reaction Al(C2H5)2(MeCp)* → Al(C2H5)2* + (MeCp)* on Al/Sc-terminated Al3Sc(111) | rev-vdW-DF2 (remark: this method missed its lab check) | intrinsic activation energy of the surface step, from the adsorbed reactant: 0.15 eV | transition-state energy referenced to the vapour-phase reactant: -1.52 eV
amorphous In-Zn-O with In:Zn = 1:3, O atom (bonded to 1 In and 3 Zn at 1.99 to 2.07 Å), defect-free, melt-quenched sample 1 | HSE06 on r2SCAN geometries (remark: such values missed their lab check; a learned potential made the glass) | ¹⁷O NMR quadrupolar coupling parameter C_Q: -3.03 MHz
tetragonal (P42/nmc) HfO2 with Yb on 12.5% of the cation sites and compensating vacancies on 3.12% of the O sites, stress-free, one quasi-random Hf28Yb4O62 cell | HSE06 on r2SCAN+rVV10 geometries (remark: not checked against measurements; the tetragonal cell is distorted, and is tetragonal only on average; 4f levels left out) | calculated band gap E$_{g}$ (counting any defect levels): 5.96 eV
formation of AlH$_{3}$* and N(CH$_{3}$)$_{3}$* from AlH$_{3}$(N(CH$_{3}$)$_{3}$)* on the (111)-oriented Ni surface | harmonic transition-state theory on optB88-vdW//rev-vdW-DF2 (remark: the same calculation in rev-vdW-DF2 missed its lab check on barriers; it probably has a faster way to split; no saddle, and the path may rise further) | log10 of the forward rate constant in s⁻¹ at 200 °C: -2.3 | log10 of the forward rate constant in s⁻¹ at 300 °C: 0.5 | log10 of the forward rate constant in s⁻¹ at 400 °C: 2.5 | log10 of the reverse rate coefficient in s⁻¹ per surface site at 300 °C, for unit coverages of the reacting species: 6.5 | reactive sticking coefficient at 300 °C (log10): 0.0
the gas-phase dissociative ionization e⁻ + PCl2(NHMe) → PCl(NHMe)⁺ + Cl + 2 e⁻ | ωB97M-V//ωB97X-D3(BJ) (remark: not checked against measurements) | thermodynamic energy threshold E$_{thr}$ at 0 K: 10.37 eV
GaAs (F-43m) with S on 1.56% of the As sites (3.4×10²⁰ cm⁻³), periodic array of neutral dopants, at the undoped r2SCAN lattice, no spin-orbit coupling | TASK on r2SCAN geometries (remark: not checked against measurements) | electron–dopant scattering potential (rms matrix element × cell volume) for states 0.96 Å⁻¹ apart and 0.43 eV from the band edge: 160 eV Å³
gaseous ReOCl, name: chlorooxorhenium | CCSD(T)//ωB97X-D3(BJ) (remark: not checked against measurements) | vertical ionization energy: 8.97 eV | ionization energy (adiabatic): 8.97 eV | vertical electron affinity (VEA): 1.82 eV | adiabatic electron affinity (AEA): 2.22 eV | E(neutral) − E(anion) at the anion's equilibrium geometry: 2.37 eV
decomposition of adsorbed CNC(CH2)NC to adsorbed CH2CNC and CN over the ruthenium (0001) surface with 3.9 preadsorbed CN per square nanometer, 1.02 nm² cell | r2SCAN+rVV10//rev-vdW-DF2 (remark: not checked against measurements; the layer rearranges into a higher form than its reference, and a lower one may exist) | surface reaction energy ΔE, each adsorbate in its own cell: 0.67 eV
added Pt atom in a-Ta$_{2}$N, largest interstitial voids as initial sites, relaxed, arithmetic mean over sites | DFT (r2SCAN) (remark: a learned potential made the glass) | atoms-in-molecules (AIM) charge on Pt in its relaxed site: -1.57 e | Bader volume of Pt at rest: 22.2 Å^3 | magnetic moment on Pt at its relaxed site: 0.0 μ_B | equilibrium distance between Pt and the closest atom: 2.57 Å
amorphous In-Ga-Zn oxide (In:Ga:Zn = 3:1:2), Ga atom (bonded to 4 O; 3.65 Å from the defect) at an O vacancy (charge +2; the missing O was bonded to 1 In, 1 Ga and 2 Zn; nearest metals Ga at 1.9 Å, In at 2.4 Å, Zn at 2.4 Å, Zn at 2.9 Å and Zn at 3.0 Å) | HSE06 on r2SCAN geometries (remark: such values missed their lab check; a learned potential made the glass; includes a lasting rearrangement of the glass; the sign means little, as η is near 1) | ⁷¹Ga quadrupole coupling C_Q (eQV_zz/h): 30.5 MHz
amorphous Al2O3 with 7.2 F per nm², F atom (bonded to H, and to Al of the surface; donating an H bond to F) of intact adsorbed HF, coverage 0.90 per nm² | PBEsol ΔSCF on r2SCAN+rVV10 geometries (remark: its lab check passed, but had no case like this; one small patch, and a learned potential made the glass; the surface is metastable, as it has a lower form; at best metastable, as a reacted form is lower; a bond of the surface opens) | fluorine 1s ionisation energy referred to the adsorbate-free surface's vacuum level after calibration against a single measured line: 694.07 eV
amorphous HfO$_{2}$ with a surface OH density of 6.7 nm⁻², surface O atom (bonded to H and Hf; accepting an H bond from O, donating an H bond to O; 1.5 Å below the surface's top heavy atom; one of 2 alike) | r2SCAN on r2SCAN+rVV10 geometries (remark: one small patch, and a learned potential made the glass) | Bader charge on O in the ground state: -1.32 e | Bader charge of O with the core hole (hole charge included): -0.79 e | full span of initial-state O 1s XPS shifts within the set of like atoms (highest − lowest): 0.22 eV